Relaxed structures from a DFT study of interstitial O at the threading edge (a-type) dislocation in AlN (P63mc)

They can include metastable forms and reference structures, such as a clean host or a free molecule. Learned potentials proposed many of the starting structures, and made any amorphous part.

The defect in the perfect supercell (Al336N336O, charge -1, net moment 1 μB), relaxed in r2SCAN:
673
Lattice="17.088 -18.8346 0 20.1949 18.8346 0 0 0 9.9566" pbc="T T T"
O 17.088 -17.987 1.159
N 3.052 1.785 1.846
N 34.23 1.784 1.845
N 21.737 -14.35 1.88
N 15.526 -14.281 1.871
N 18.649 -14.281 1.871
N 10.874 -11.658 1.881
N 23.303 -11.657 1.882
N 13.964 -11.63 1.879
N 17.088 -11.63 1.891
N 20.211 -11.629 1.879
N 9.32 -8.969 1.882
N 12.421 -8.956 1.882
N 15.531 -8.953 1.885
N 18.645 -8.953 1.885
N 21.755 -8.955 1.883
N 24.856 -8.967 1.883
N 7.769 -6.282 1.881
N 10.871 -6.273 1.882
N 13.979 -6.27 1.884
N 17.088 -6.269 1.885
N 20.197 -6.269 1.884
N 23.305 -6.272 1.883
N 26.408 -6.278 1.882
N 29.513 -6.284 1.882
N 6.218 -3.593 1.88
N 9.321 -3.586 1.881
N 12.426 -3.583 1.883
N 15.534 -3.582 1.884
N 18.642 -3.582 1.884
N 21.75 -3.583 1.884
N 24.856 -3.585 1.882
N 27.961 -3.589 1.881
N 31.064 -3.595 1.88
N 1.598 -0.965 1.908
N 35.684 -0.965 1.907
N 4.668 -0.906 1.871
N 7.769 -0.897 1.877
N 10.873 -0.895 1.881
N 13.98 -0.895 1.883
N 17.088 -0.895 1.884
N 20.195 -0.895 1.884
N 23.303 -0.896 1.883
N 26.409 -0.897 1.881
N 29.513 -0.899 1.877
N 32.614 -0.908 1.871
N 6.2 1.793 1.873
N 9.315 1.794 1.879
N 12.425 1.794 1.882
N 15.533 1.793 1.883
N 18.641 1.793 1.884
N 21.749 1.793 1.883
N 24.858 1.792 1.882
N 27.967 1.792 1.879
N 31.083 1.792 1.873
N 7.762 4.484 1.879
N 10.871 4.483 1.881
N 13.979 4.481 1.883
N 17.087 4.481 1.883
N 20.195 4.48 1.883
N 23.303 4.481 1.883
N 26.412 4.481 1.881
N 29.521 4.482 1.879
N 32.634 4.483 1.88
N 9.319 7.174 1.882
N 12.425 7.171 1.882
N 15.533 7.169 1.883
N 18.641 7.168 1.883
N 21.749 7.168 1.883
N 24.857 7.169 1.882
N 27.964 7.171 1.881
N 10.873 9.863 1.882
N 13.977 9.857 1.882
N 17.086 9.855 1.882
N 20.195 9.854 1.882
N 23.304 9.855 1.882
N 26.411 9.857 1.881
N 15.528 12.539 1.88
N 18.639 12.538 1.88
N 21.75 12.539 1.88
N 24.861 12.54 1.88
N 17.073 15.213 1.877
N 20.194 15.213 1.872
N 23.316 15.213 1.877
Al 4.622 0.892 2.445
Al 32.66 0.891 2.445
Al 14.015 -15.257 2.454
Al 20.161 -15.256 2.454
Al 12.43 -12.558 2.47
Al 21.746 -12.557 2.47
Al 15.515 -12.507 2.473
Al 18.661 -12.506 2.473
Al 10.874 -9.865 2.471
Al 23.302 -9.864 2.472
Al 26.407 -9.867 2.472
Al 13.973 -9.847 2.473
Al 17.088 -9.844 2.478
Al 20.202 -9.846 2.474
Al 9.32 -7.175 2.471
Al 12.424 -7.167 2.473
Al 15.533 -7.164 2.474
Al 18.643 -7.164 2.475
Al 21.752 -7.166 2.473
Al 24.856 -7.174 2.472
Al 27.961 -7.177 2.472
Al 4.666 -4.5 2.469
Al 7.766 -4.486 2.47
Al 10.871 -4.48 2.472
Al 13.979 -4.478 2.473
Al 17.087 -4.478 2.474
Al 20.196 -4.478 2.474
Al 23.304 -4.48 2.473
Al 26.41 -4.484 2.471
Al 29.515 -4.487 2.47
Al 3.125 -1.825 2.474
Al 6.212 -1.795 2.466
Al 9.317 -1.792 2.469
Al 12.424 -1.791 2.472
Al 15.533 -1.79 2.473
Al 18.641 -1.79 2.473
Al 21.75 -1.791 2.473
Al 24.858 -1.792 2.471
Al 27.965 -1.794 2.469
Al 31.07 -1.796 2.466
Al 34.157 -1.826 2.473
Al 1.458 0.889 2.457
Al 7.753 0.897 2.465
Al 10.867 0.898 2.47
Al 13.977 0.898 2.472
Al 17.087 0.898 2.473
Al 20.196 0.898 2.473
Al 23.305 0.897 2.472
Al 26.415 0.897 2.47
Al 29.53 0.895 2.465
Al 35.824 0.889 2.457
Al 6.2 3.584 2.465
Al 9.313 3.586 2.469
Al 12.423 3.587 2.471
Al 15.532 3.587 2.472
Al 18.641 3.587 2.473
Al 21.75 3.586 2.472
Al 24.859 3.586 2.471
Al 27.97 3.585 2.469
Al 31.083 3.582 2.464
Al 7.763 6.276 2.47
Al 10.87 6.276 2.471
Al 13.978 6.275 2.472
Al 17.087 6.275 2.472
Al 20.195 6.275 2.472
Al 23.304 6.275 2.472
Al 26.412 6.274 2.471
Al 29.52 6.274 2.47
Al 12.425 8.964 2.472
Al 15.533 8.964 2.472
Al 18.641 8.964 2.471
Al 21.749 8.964 2.471
Al 24.857 8.963 2.471
Al 27.964 8.964 2.471
Al 13.978 11.652 2.471
Al 17.086 11.652 2.47
Al 20.195 11.652 2.47
Al 23.304 11.652 2.47
Al 26.412 11.652 2.471
Al 15.528 14.335 2.469
Al 18.638 14.339 2.466
Al 21.751 14.339 2.466
Al 20.195 17.017 2.45
Al 17.088 -15.002 2.597
N 17.088 -16.757 2.781
N 4.676 0.891 4.343
N 32.606 0.89 4.343
N 13.987 -15.238 4.355
N 20.188 -15.237 4.355
N 12.426 -12.55 4.37
N 15.518 -12.513 4.374
N 18.658 -12.512 4.374
N 21.75 -12.548 4.37
N 10.874 -9.863 4.371
N 23.303 -9.861 4.372
N 26.407 -9.867 4.372
N 13.975 -9.844 4.373
N 17.088 -9.845 4.377
N 20.201 -9.843 4.373
N 9.322 -7.176 4.371
N 12.425 -7.165 4.372
N 15.534 -7.163 4.374
N 18.642 -7.162 4.374
N 21.751 -7.164 4.373
N 24.855 -7.173 4.372
N 27.959 -7.178 4.371
N 4.672 -4.505 4.369
N 7.771 -4.488 4.37
N 10.874 -4.481 4.371
N 13.98 -4.477 4.373
N 17.088 -4.476 4.373
N 20.196 -4.477 4.373
N 23.303 -4.479 4.372
N 26.407 -4.485 4.371
N 29.511 -4.49 4.37
N 3.137 -1.835 4.368
N 6.221 -1.8 4.367
N 9.322 -1.793 4.369
N 12.427 -1.79 4.372
N 15.534 -1.789 4.373
N 18.642 -1.789 4.373
N 21.749 -1.79 4.373
N 24.855 -1.792 4.371
N 27.96 -1.796 4.369
N 31.061 -1.801 4.367
N 34.146 -1.836 4.368
N 1.619 0.829 4.421
N 35.664 0.828 4.421
N 7.771 0.896 4.364
N 10.874 0.898 4.37
N 13.98 0.898 4.372
N 17.087 0.898 4.373
N 20.195 0.898 4.373
N 23.302 0.897 4.372
N 26.408 0.896 4.369
N 29.511 0.894 4.364
N 6.214 3.589 4.364
N 9.319 3.588 4.369
N 12.426 3.587 4.371
N 15.533 3.586 4.372
N 18.641 3.586 4.373
N 21.749 3.586 4.372
N 24.856 3.586 4.371
N 27.963 3.586 4.368
N 31.069 3.587 4.364
N 7.767 6.279 4.37
N 10.872 6.276 4.371
N 13.979 6.275 4.372
N 17.087 6.274 4.372
N 20.195 6.274 4.372
N 23.303 6.274 4.372
N 26.41 6.275 4.371
N 29.516 6.277 4.369
N 12.424 8.964 4.372
N 15.532 8.961 4.372
N 18.64 8.961 4.371
N 21.749 8.961 4.371
N 24.858 8.962 4.371
N 27.964 8.964 4.371
N 13.975 11.649 4.371
N 17.084 11.647 4.37
N 20.195 11.647 4.37
N 23.305 11.647 4.37
N 26.414 11.65 4.371
N 15.522 14.329 4.369
N 18.636 14.331 4.368
N 21.753 14.331 4.368
N 20.195 17.005 4.351
N 17.088 -15.076 4.512
Al 17.088 -17.031 4.783
Al 1.565 -0.944 4.936
Al 4.657 -0.901 4.95
Al 32.625 -0.902 4.95
Al 35.717 -0.945 4.936
Al 3.119 1.785 4.931
Al 6.21 1.79 4.947
Al 31.072 1.788 4.947
Al 34.163 1.784 4.931
Al 21.744 -14.352 4.95
Al 15.497 -14.3 5.004
Al 18.678 -14.299 5.004
Al 10.874 -11.659 4.96
Al 23.302 -11.658 4.96
Al 13.969 -11.637 4.965
Al 17.088 -11.646 4.964
Al 20.206 -11.637 4.966
Al 9.32 -8.969 4.961
Al 12.422 -8.959 4.963
Al 15.532 -8.958 4.964
Al 18.643 -8.957 4.964
Al 21.754 -8.958 4.963
Al 24.856 -8.967 4.961
Al 7.767 -6.28 4.96
Al 10.871 -6.274 4.962
Al 13.978 -6.271 4.963
Al 17.088 -6.271 4.963
Al 20.197 -6.271 4.963
Al 23.305 -6.273 4.962
Al 26.41 -6.278 4.961
Al 29.515 -6.282 4.96
Al 6.213 -3.591 4.957
Al 9.318 -3.586 4.959
Al 12.425 -3.584 4.961
Al 15.533 -3.583 4.963
Al 18.642 -3.583 4.963
Al 21.75 -3.584 4.962
Al 24.858 -3.585 4.961
Al 27.964 -3.588 4.959
Al 31.069 -3.592 4.957
Al 7.764 -0.897 4.956
Al 10.871 -0.895 4.96
Al 13.979 -0.895 4.962
Al 17.087 -0.894 4.962
Al 20.196 -0.895 4.962
Al 23.304 -0.896 4.961
Al 26.412 -0.897 4.959
Al 29.518 -0.899 4.956
Al 9.317 1.793 4.957
Al 12.424 1.794 4.96
Al 15.533 1.794 4.962
Al 18.641 1.794 4.962
Al 21.75 1.793 4.962
Al 24.858 1.793 4.96
Al 27.966 1.792 4.957
Al 7.762 4.483 4.957
Al 10.87 4.483 4.96
Al 13.978 4.482 4.961
Al 17.087 4.482 4.962
Al 20.196 4.482 4.962
Al 23.304 4.482 4.961
Al 26.412 4.481 4.959
Al 29.52 4.481 4.957
Al 32.626 4.482 4.95
Al 9.318 7.174 4.96
Al 12.425 7.172 4.961
Al 15.533 7.171 4.961
Al 18.641 7.171 4.961
Al 21.749 7.171 4.961
Al 24.858 7.171 4.961
Al 27.965 7.172 4.96
Al 10.873 9.864 4.961
Al 13.978 9.859 4.961
Al 17.087 9.859 4.961
Al 20.195 9.859 4.96
Al 23.303 9.859 4.96
Al 26.411 9.86 4.961
Al 15.531 12.545 4.961
Al 18.64 12.546 4.959
Al 21.749 12.546 4.959
Al 24.858 12.546 4.96
Al 17.08 15.226 4.961
Al 20.195 15.231 4.956
Al 23.309 15.226 4.961
N 17.088 -17.039 6.794
N 1.556 -0.949 6.823
N 35.726 -0.949 6.823
N 3.149 1.817 6.816
N 6.222 1.795 6.849
N 31.06 1.793 6.849
N 34.133 1.816 6.816
N 15.508 -14.324 6.89
N 18.668 -14.324 6.89
N 21.756 -14.34 6.852
N 10.872 -11.655 6.86
N 23.304 -11.654 6.86
N 13.975 -11.644 6.865
N 17.088 -11.648 6.865
N 20.201 -11.643 6.865
N 9.32 -8.968 6.861
N 12.424 -8.96 6.862
N 15.533 -8.958 6.864
N 18.643 -8.958 6.864
N 21.752 -8.959 6.863
N 24.856 -8.966 6.861
N 7.768 -6.281 6.86
N 10.872 -6.274 6.861
N 13.98 -6.272 6.862
N 17.088 -6.271 6.863
N 20.196 -6.271 6.863
N 23.304 -6.273 6.862
N 26.409 -6.278 6.861
N 29.514 -6.283 6.86
N 6.215 -3.592 6.857
N 9.32 -3.587 6.859
N 12.427 -3.584 6.861
N 15.534 -3.583 6.862
N 18.642 -3.583 6.863
N 21.749 -3.584 6.862
N 24.856 -3.586 6.861
N 27.961 -3.589 6.859
N 31.066 -3.594 6.857
N 4.66 -0.9 6.852
N 7.768 -0.898 6.856
N 10.874 -0.896 6.86
N 13.98 -0.895 6.861
N 17.088 -0.895 6.862
N 20.195 -0.895 6.862
N 23.302 -0.896 6.861
N 26.409 -0.898 6.859
N 29.514 -0.899 6.856
N 32.621 -0.901 6.852
N 9.322 1.794 6.857
N 12.427 1.794 6.86
N 15.534 1.793 6.862
N 18.641 1.793 6.862
N 21.749 1.793 6.861
N 24.855 1.792 6.86
N 27.96 1.792 6.857
N 7.769 4.487 6.857
N 10.873 4.484 6.86
N 13.98 4.482 6.861
N 17.087 4.481 6.862
N 20.195 4.481 6.862
N 23.302 4.481 6.861
N 26.409 4.482 6.859
N 29.514 4.485 6.856
N 32.615 4.493 6.852
N 9.32 7.176 6.86
N 12.426 7.172 6.861
N 15.533 7.169 6.861
N 18.641 7.168 6.861
N 21.749 7.168 6.861
N 24.856 7.17 6.86
N 27.963 7.173 6.86
N 10.873 9.864 6.861
N 13.978 9.858 6.861
N 17.086 9.856 6.861
N 20.195 9.855 6.86
N 23.303 9.856 6.86
N 26.41 9.859 6.86
N 15.53 12.544 6.86
N 18.639 12.541 6.859
N 21.75 12.542 6.859
N 24.858 12.545 6.86
N 17.081 15.227 6.86
N 20.195 15.225 6.857
N 23.308 15.228 6.86
Al 1.584 0.875 7.299
Al 35.699 0.874 7.299
Al 13.97 -15.25 7.448
Al 17.088 -15.248 7.383
Al 20.206 -15.25 7.448
Al 12.427 -12.555 7.449
Al 21.749 -12.554 7.449
Al 9.32 -7.175 7.45
Al 27.962 -7.177 7.45
Al 4.661 -4.492 7.45
Al 7.765 -4.485 7.448
Al 26.411 -4.484 7.45
Al 29.517 -4.486 7.448
Al 3.1 -1.803 7.449
Al 6.208 -1.795 7.444
Al 9.316 -1.793 7.448
Al 24.858 -1.793 7.45
Al 27.966 -1.795 7.448
Al 31.074 -1.796 7.444
Al 34.182 -1.804 7.449
Al 4.662 0.896 7.438
Al 7.765 0.896 7.445
Al 10.871 0.897 7.449
Al 26.411 0.896 7.448
Al 29.518 0.895 7.445
Al 32.62 0.895 7.438
Al 6.212 3.586 7.442
Al 9.317 3.587 7.447
Al 12.424 3.587 7.45
Al 24.858 3.586 7.449
Al 27.965 3.585 7.447
Al 31.071 3.585 7.441
Al 7.765 6.278 7.448
Al 10.871 6.276 7.449
Al 26.411 6.275 7.449
Al 29.518 6.276 7.448
Al 21.749 8.964 7.45
Al 24.857 8.964 7.45
Al 27.964 8.966 7.45
Al 13.979 11.654 7.45
Al 17.087 11.653 7.449
Al 20.195 11.654 7.449
Al 23.302 11.654 7.449
Al 26.41 11.655 7.45
Al 15.533 14.342 7.45
Al 18.641 14.342 7.448
Al 21.749 14.342 7.448
Al 20.195 17.032 7.444
Al 15.53 -12.541 7.464
Al 18.645 -12.541 7.464
Al 10.873 -9.864 7.45
Al 13.978 -9.856 7.453
Al 17.088 -9.858 7.452
Al 20.197 -9.855 7.453
Al 23.302 -9.863 7.451
Al 26.408 -9.867 7.45
Al 12.425 -7.169 7.452
Al 15.533 -7.168 7.452
Al 18.642 -7.168 7.453
Al 21.75 -7.169 7.452
Al 24.856 -7.173 7.451
Al 10.871 -4.481 7.45
Al 13.979 -4.48 7.451
Al 17.087 -4.479 7.452
Al 20.196 -4.48 7.452
Al 23.304 -4.481 7.451
Al 12.425 -1.791 7.45
Al 15.533 -1.79 7.451
Al 18.641 -1.79 7.452
Al 21.75 -1.791 7.451
Al 13.979 0.898 7.451
Al 17.087 0.898 7.451
Al 20.196 0.898 7.451
Al 23.304 0.897 7.45
Al 15.533 3.587 7.451
Al 18.641 3.587 7.451
Al 21.75 3.586 7.451
Al 13.979 6.276 7.45
Al 17.087 6.276 7.451
Al 20.195 6.275 7.451
Al 23.303 6.275 7.45
Al 12.425 8.966 7.45
Al 15.533 8.965 7.45
Al 18.641 8.964 7.45
N 1.641 0.869 9.164
N 35.642 0.869 9.164
N 17.088 -15.282 9.327
N 13.978 -15.243 9.345
N 20.198 -15.242 9.346
N 12.428 -12.554 9.349
N 21.748 -12.552 9.349
N 26.407 -9.866 9.35
N 9.322 -7.176 9.35
N 27.96 -7.178 9.35
N 4.664 -4.494 9.347
N 7.769 -4.487 9.348
N 10.874 -4.482 9.35
N 26.408 -4.485 9.35
N 29.513 -4.489 9.348
N 3.104 -1.803 9.347
N 6.216 -1.799 9.343
N 9.321 -1.794 9.347
N 12.427 -1.791 9.35
N 24.856 -1.793 9.35
N 27.961 -1.796 9.347
N 31.066 -1.8 9.343
N 34.179 -1.803 9.347
N 4.673 0.894 9.338
N 7.769 0.897 9.345
N 10.873 0.898 9.348
N 26.409 0.896 9.348
N 29.513 0.895 9.345
N 32.609 0.893 9.338
N 6.213 3.59 9.343
N 9.319 3.588 9.347
N 12.426 3.587 9.35
N 24.856 3.586 9.349
N 27.963 3.586 9.347
N 31.07 3.588 9.343
N 7.766 6.279 9.348
N 10.872 6.277 9.349
N 23.303 6.274 9.35
N 26.41 6.275 9.349
N 29.517 6.277 9.348
N 12.425 8.965 9.35
N 15.532 8.963 9.35
N 18.64 8.962 9.35
N 21.749 8.962 9.35
N 24.857 8.963 9.349
N 27.964 8.966 9.349
N 13.977 11.652 9.349
N 17.086 11.651 9.349
N 20.195 11.65 9.348
N 23.303 11.651 9.349
N 26.412 11.653 9.349
N 15.53 14.34 9.347
N 18.64 14.339 9.346
N 21.749 14.34 9.346
N 20.195 17.041 9.345
N 15.538 -12.547 9.357
N 18.638 -12.546 9.357
N 10.875 -9.864 9.35
N 13.98 -9.856 9.351
N 17.088 -9.853 9.353
N 20.196 -9.855 9.351
N 23.302 -9.862 9.351
N 12.427 -7.169 9.351
N 15.534 -7.166 9.352
N 18.642 -7.165 9.352
N 21.749 -7.168 9.351
N 24.855 -7.174 9.351
N 13.98 -4.479 9.351
N 17.088 -4.478 9.352
N 20.195 -4.478 9.352
N 23.302 -4.481 9.351
N 15.534 -1.79 9.351
N 18.642 -1.79 9.351
N 21.749 -1.791 9.351
N 13.98 0.898 9.35
N 17.087 0.898 9.351
N 20.195 0.898 9.351
N 23.302 0.897 9.35
N 15.533 3.587 9.351
N 18.641 3.586 9.351
N 21.749 3.586 9.35
N 13.979 6.275 9.35
N 17.087 6.274 9.35
N 20.195 6.274 9.35
Al 17.088 -17.155 9.589
Al 15.545 -14.362 9.927
Al 18.63 -14.361 9.927
Al 21.742 -14.352 9.938
Al 10.876 -11.66 9.938
Al 13.98 -11.655 9.938
Al 17.088 -11.651 9.947
Al 20.195 -11.654 9.938
Al 23.299 -11.659 9.939
Al 9.321 -8.969 9.939
Al 12.426 -8.964 9.94
Al 15.533 -8.961 9.941
Al 18.642 -8.961 9.942
Al 21.75 -8.963 9.94
Al 24.855 -8.968 9.94
Al 7.766 -6.279 9.938
Al 10.872 -6.275 9.939
Al 13.979 -6.273 9.941
Al 17.087 -6.272 9.941
Al 20.196 -6.273 9.941
Al 23.304 -6.274 9.94
Al 26.41 -6.278 9.939
Al 29.516 -6.281 9.938
Al 6.21 -3.589 9.936
Al 9.317 -3.586 9.938
Al 12.425 -3.584 9.939
Al 15.533 -3.583 9.941
Al 18.642 -3.583 9.941
Al 21.75 -3.584 9.94
Al 24.858 -3.586 9.939
Al 27.965 -3.588 9.938
Al 31.072 -3.591 9.936
Al 4.65 -0.903 9.928
Al 7.761 -0.897 9.934
Al 10.87 -0.896 9.938
Al 13.978 -0.895 9.94
Al 17.087 -0.895 9.941
Al 20.196 -0.895 9.941
Al 23.304 -0.896 9.94
Al 26.413 -0.897 9.938
Al 29.521 -0.899 9.934
Al 32.632 -0.903 9.928
Al 3.093 1.781 9.894
Al 6.208 1.792 9.932
Al 9.316 1.793 9.936
Al 12.424 1.794 9.939
Al 15.533 1.794 9.94
Al 18.641 1.794 9.94
Al 21.75 1.793 9.94
Al 24.859 1.793 9.939
Al 27.967 1.792 9.936
Al 31.074 1.791 9.932
Al 34.189 1.78 9.894
Al 7.761 4.483 9.935
Al 10.87 4.483 9.938
Al 13.978 4.483 9.939
Al 17.087 4.483 9.94
Al 20.196 4.483 9.94
Al 23.304 4.482 9.939
Al 26.413 4.482 9.938
Al 29.521 4.481 9.935
Al 32.628 4.481 9.938
Al 9.318 7.174 9.938
Al 12.425 7.172 9.939
Al 15.533 7.172 9.94
Al 18.641 7.172 9.94
Al 21.749 7.172 9.939
Al 24.858 7.171 9.939
Al 27.965 7.172 9.938
Al 10.873 9.864 9.939
Al 13.979 9.861 9.939
Al 17.087 9.861 9.939
Al 20.195 9.862 9.939
Al 23.303 9.861 9.939
Al 26.41 9.862 9.939
Al 15.534 12.551 9.938
Al 18.642 12.553 9.938
Al 21.748 12.553 9.938
Al 24.855 12.552 9.938
Al 17.09 15.246 9.936
Al 23.299 15.246 9.936
Al 20.195 15.251 9.932
Al 1.538 -0.862 9.953
Al 35.745 -0.862 9.952
